DFT results

HfSiO4 [I41/amd], F–H complex (F(O)–H(i)), lowest-energy configuration for each charge state | DD-r2SCAN (remark: not checked against measurements) | minimum principal component of the elastic dipole tensor for q = 0 (positive = expansive) -1.4 eV | middle principal value of the elastic dipole tensor P_ij at q = 0 (positive = expands the crystal) 2.3 eV | maximum eigenvalue of the elastic dipole tensor P_ij for q = 0 (positive = expansive) 10.8 eV
Ta-site vacancy at the Si/Ta-terminated surface of the CuAl2-type Ta2Si(110) slab, unreconstructed surface, lowest-energy termination | DFT-r2SCAN (remark: not checked against measurements; this ideal face wouldn't be stable in equilibrium) | effective formation energy for the stoichiometric composition of the bulk at 300 °C, relative to that bulk 0.11 eV
rock-salt MgO with 3 Be for Mg in 16 formula units, one quasi-random cell, stress-free, space group P1 | r2SCAN+rVV10 (remark: not checked against measurements) | normalised weight w_O at the valence band edge 0.97 | fractional contribution of oxygen to the conduction band edge 0.50 | fractional contribution of magnesium to the conduction band edge 0.34 | fractional contribution of beryllium to the conduction band edge 0.16
first intermediate in silicon nitride wet etching, modeled as aqueous Si-N hydrolysis of the Si(NH2)3-NHSiH3 cluster with assistance from H2SO4, 3 further explicit waters, etchant at 1 mol/L, its parts already together, associative path; at this point: adduct | B3LYP-D4/C-PCM | r(Si–N_leaving) 1.716 Å | new Si–O bond length 1.848 Å | angle between the newly formed bond and the leaving-group bond 92 deg
F-terminated TiN(111) (a full F monolayer on the sites of the next N layer), reaction F* + H2 → H* + HF, slab cell with a surface area of 0.93 nm² | optB88-vdW//r2SCAN+rVV10 (remark: not checked against measurements) | overall reaction energy, separated reactants to separated products 1.61 eV
an extra Cl atom in amorphous Ti42Si8N50, in one cell, at the highest saddle of the easiest endless path, with nearby atoms Si 2.16, Ti 2.23, Si 2.37, Ti 2.43, Ti 2.54 Å away, without zero-point energy | RPBE on rescaled r2SCAN geometries (remark: not checked against measurements; a site's energy may be too low, if the glass itself settled; a most stable site has a host atom moved to another place, and a lower one may have been missed; for H in metallic glasses such barriers are mostly above the measured ones; a learned potential made the glass) | diffusion barrier 3.63 eV
monoclinic HfO2 [P21/c], substitutional C on the O site (CO), charge +3, at a 3-fold site of O, C1 symmetry, local vibrational mode: the 2nd highest of 2, an asymmetric O-C-O stretch | RPBE at r2SCAN's lattice (remark: its lab check passed, but had no case like this) | harmonic vibrational frequency 925 cm^-1
gas-phase dissociative ionization e⁻ + Mo(CO)4(SMe2) → Mo(CO)3(SMe2)⁺ + CO + 2 e⁻ | B2GP-PLYP-D3(BJ)//ωB97X-D3(BJ) (remark: not checked against measurements) | reaction threshold energy from thermochemistry at 0 K 9.10 eV
a-In–Ga–Zn–O with cation ratio In:Ga:Zn = 5:1:6, O atom (bonded to 1 In, 1 Ga and 1 Zn; 2.60 Å from the defect) at interstitial H (charge -1; as a hydroxyl; nearest metals Zn at 2.4 Å, Ga at 2.5 Å, Zn at 2.6 Å, In at 2.8 Å and In at 3.0 Å) | LAK on r2SCAN geometries (remark: such values missed their lab check; a learned potential made the glass; it may ionize in a larger cell; metals trap two of the electrons, and in HSE06 such forms are almost never as stable as charge +1) | ¹⁷O quadrupolar coupling constant C_Q 3.38 MHz
SiO2 on strained Si0.75Ge0.25(110) lattice-matched in plane to Si, Ge atom (bonded to 2 Si at 2.38 to 2.39 Å and 2 Ge at 2.43 to 2.44 Å; 8.7 Å into the Si0.75Ge0.25 from the interface) in a stack | DFT-HSE06 (remark: one small model of the interface) | ground-state intrinsic atomic orbital charge q_IAO of Ge -0.04 e
appearance of H⁺ from gaseous InH2(NiPr2) under electron impact (co-products: InH(NiPr2) + 2 e⁻) | r2SCAN-D4//ωB97X-D3(BJ) (remark: not checked against measurements) | reaction threshold energy from thermochemistry at 0 K 16.50 eV
intermediate formed when AlF3 undergoes gas-phase ligand exchange with Al(CH3)2Cl to yield AlClF2 and Al(CH3)2F, on the singlet surface, new bonds made with the old ones still present | ωB97X-D3(BJ) | Al-F internuclear distance for the bond formed in going from reactants to products 1.85 Å | Al–F Mayer BO (bond made in the reaction) 0.52
sapphire (Al2O3), Ca–H complex (Ca(Al)–H(i)), defect charge 0, C1 point symmetry | HSE06 at r2SCAN's lattice | hydrogen–oxygen bond distance in the defect center 0.978 Å | H···O distance from the defect H atom to the nearest acceptor it points toward 1.813 Å
gas-phase dissociative electron attachment e⁻ + GaCl2(SMe) → GaCl(SMe) + Cl⁻ | ωB97M-V//ωB97X-D3(BJ) (remark: not checked against measurements) | reaction threshold energy from thermochemistry at 0 K 0.64 eV
fluorinated (10-10) facet of wurtzite-phase ZnO carrying 11.9 F per square nanometre, reaction Zn* + 2 F* + Sn(acac)2(g) → Zn vacancy + ZnF(acac)(g) + SnF(acac)(g) at a top Zn atom (originally bonded to 4 F and 1 O), A = 1.34 nm² per surface cell | HSE06-D3(BJ)//r2SCAN+rVV10 (remark: r2SCAN+rVV10 missed its lab check on which materials etch; the surface is metastable, as it has a lower form) | ΔE_overall per atom removed 1.81 eV
melt-quenched amorphous InGaZnO4 (quench rate 3 K/ps), O atom (neighbours Zn at 1.89 Å (which has 4 O), In at 2.04 Å (6 O), In at 2.04 Å (5 O)), pristine, quenched model 1, 1 eV broadening, energies calibrated against the measured ZnO peak | r2SCAN with half a core hole (remark: not checked against measurements; a learned potential made the glass) | oxygen K-edge photoabsorption cross section at peak 1 of 3 0.88 Mb | cross section at the 2nd of 3 maxima in the O K-edge NEXAFS 1.00 Mb | O K-edge XANES peak cross-section (peak 3 of 3) 0.96 Mb
AuCu3-type Ga3Lu | DFT-HSE06 (remark: not checked against measurements) | product of bulk resistivity and electron mean free path, ρ₀λ, for constant mean free path 9.11 ×10⁻¹⁶ Ω m²
baddeleyite (ZrO2), N interstitial defect (N(i)) | DFT-r2SCAN | Bader charge of the N atom in charge state +3 0.49 e | Bader charge of the N atom in charge state +2 0.18 e | Bader charge of the N atom in charge state +1 -0.16 e | Bader charge of the N atom in charge state 0 -0.54 e | Bader charge of the N atom in charge state -1 -0.90 e
m-ZrO2 (space group P21/c) with substitutional La at 12.5% and Ti at 6.25% of cation sites plus charge-compensating vacancies at 3.12% of O sites, relaxed lattice parameters and positions (zero stress), one Zr26La4Ti2O62 SQS, no configurational averaging | r2SCAN+rVV10 | effective CN of La 6.4 | average bond length l_av of La 2.394 Å | effective CN of Zr 6.5 | average bond length l_av of Zr 2.138 Å | effective CN of Ti 5.3 | average bond length l_av of Ti 1.968 Å
polar orthorhombic (space group No. 29) HfO2 with Si on 6.25% of cation sites and uncompensated V_O on 3.12% of the O sublattice, relaxed lattice parameters and positions (zero stress), one Hf30Si2O62 SQS, no configurational averaging | r2SCAN+rVV10 (remark: not checked against measurements) | B_H 214 GPa | Hill shear modulus, G_H 104 GPa
SiC [F-43m], recoiling C atom, bonded to 4 Si, 184-atom cell at 0 K, kicked along [0.75 0.4 1], 54° from pointing at a bonded neighbour, on a line that passes 1.0 Å from the C atom 2.9 Å ahead, one trajectory after a recoil of 27.1 eV | DFT-r2SCAN (remark: not checked against measurements) | trajectory maximum of E_pot − E_pot(perfect crystal) 23.04 eV
clean W(110), reaction [C6H13S]* + HfCl4 → Cl* + [C6H13S]HfCl3 at a full inhibitor layer of hexanethiol (bound by HexSH → C6H13S* + ½ H2; 6.1 per nm²), less one molecule per cell,, slab cell with a surface area of 1.48 nm² | optB88-vdW//r2SCAN+rVV10 (remark: not checked against measurements; from a constrained structure, not a true saddle; the reference layer relaxed to a lower form; the top may be a constrained point on the way into the layer) | transition-state energy referenced to the reactants at infinite separation 1.70 eV
Si [Fd-3m], ordered alloy formed by replacing 1 out of every 16 Si atoms with Ge, electrically neutral F-43m cell of Si15Ge, shear loading along [11-2] on (111), fully relaxed apart from the imposed shear | DFT-PBEsol | Cauchy shear stress at 1.4% shear strain 0.73 GPa | Cauchy shear stress at 3.5% shear strain 1.76 GPa | Cauchy shear stress at 7% shear strain 3.25 GPa | Cauchy shear stress at 10.5% shear strain 4.41 GPa | Cauchy shear stress at 14% shear strain 5.31 GPa | Cauchy shear stress at 17.5% shear strain 5.88 GPa
silanol-terminated SiO2(101) in the α-cristobalite structure, α_OH = 4.9 OH/nm² (single silanols only), reaction O-Co(C5H5)* + H2O → O-Co(OH)* + CpH (co-reactant's ligand exchange; following O-H* + CoCp2 → O-Co(C5H5)* + CpH; the grafted Co is bonded to one O and one OH of the surface), lateral cell area of 1.63 nm² | transition-state theory on RPBE//r2SCAN+rVV10 (remark: r2SCAN+rVV10 missed its lab check on barriers; a spin crossing wasn't calculated; the products lie above the transition state; the reference surface isn't in its lowest form; the reference surface relaxed to a lower form) | common logarithm of the barrier-crossing frequency per free site, in s⁻¹, from the gas at 1 Torr and 100 °C -7.4 | common logarithm of the barrier-crossing frequency per free site, in s⁻¹, from the gas at 1 Torr and 200 °C -5.5 | common logarithm of the barrier-crossing frequency per free site, in s⁻¹, from the gas at 1 Torr and 300 °C -4.2 | common logarithm of the barrier-crossing frequency per free site, in s⁻¹, from the gas at 1 Torr and 400 °C -3.3
HI adsorbed on Al-terminated θ-CuAl2(001) | optB88-vdW//rev-vdW-DF2 (remark: the same calculation in rev-vdW-DF2 missed its lab check on binding energies; some starts fell apart, so it may be short-lived) | free energy of adsorption with harmonic vibrational contributions at 200 °C and 10 Pa 0.68 eV | free energy of adsorption with harmonic vibrational contributions at 300 °C and 10 Pa 0.89 eV | free energy of adsorption with harmonic vibrational contributions at 400 °C and 10 Pa 1.10 eV
β-Si3N4 [P63/m], interstitial O, charge -1, spin 1/2, about Cs symmetry, nucleus: N with 3 Si at 1.72 to 1.79 Å, 2.18 Å from the atom with the most spin | DFT-HSE06 (remark: this charge is never the stable one) | ¹⁴N principal hyperfine coupling constant (smallest in magnitude) -0.04 MHz | ¹⁴N HFC principal value A_ii (second largest in magnitude) 0.09 MHz | ¹⁴N HFC tensor principal value of greatest magnitude 32.5 MHz | core-polarization contribution to the ¹⁴N isotropic hyperfine coupling constant -10.7 MHz
W2N [I41/amd], random distribution of Cl on the N sublattice, 6.2 defects per 100 lattice sites, i.e. 19% of the N sublattice | LDA on PBEsol geometries (remark: the lattice partly rebuilt itself on relaxing; a cell changed shape, which a film might not allow; not fully relaxed) | g(E_F), electronic density of states per atom at the Fermi level 0.50 states/(eV atom)
gas-phase ligand exchange MoH2Cp2 + AlH3 → MoH3Cp + AlH2Cp | PW6B95-D3(BJ)//ωB97X-D3(BJ) (remark: not checked against measurements) | singlet TS enthalpy at 298 K with respect to the isolated reactants (step 2 of 2) 13.0 kJ mol⁻¹
an isolated pair of neutral Mg atoms, lowest electronic state found, spin-unrestricted | scalar-relativistic r2SCAN | net number of unpaired spins at a separation of 2.4 Å 0.00 | net number of unpaired spins at a separation of 2.6 Å 0.00 | net number of unpaired spins at a separation of 2.8 Å 0.00 | net number of unpaired spins at a separation of 3 Å 0.00 | net number of unpaired spins at a separation of 3.25 Å 0.00
aqueous Si-N bond rupture in the Si(OSiH3)2(NH2)-NHSiH3 cluster model of Si oxynitride with HF as the etching species, 3 additional explicit water molecules, 1 M etchant, associative pathway, not the lowest path found | r2SCAN-D4/SMD//B3LYP-D4 (remark: this method missed its lab check; ωB97M-V's Si-N barriers are far below those from measured etch rates) | Gibbs energy of activation at 25 °C taken as the largest increase from the reactants or any preceding minimum 65.3 kJ mol⁻¹
the gas-phase ion-pair formation e⁻ + PH(NHMe)2 → P(NHMe)2⁺ + H⁻ + e⁻ | r2SCAN-D4//ωB97X-D3(BJ) (remark: not checked against measurements) | reaction threshold energy from thermochemistry at 0 K 8.06 eV
CuCl2(001) surface, reaction Cu(CO)2* + 2 Cl* → Cu vacancy + CuCl2(CO)2(g) at a top Cu atom (originally bonded to 4 Cl), A = 1.67 nm² per surface cell | HSE06-D3(BJ)//r2SCAN+rVV10 (remark: not checked against measurements; a lower magnetic state may exist; an electron also moves, which the equation doesn't show; its electronic state is in doubt) | desorption energy of the volatile etch product 1.39 eV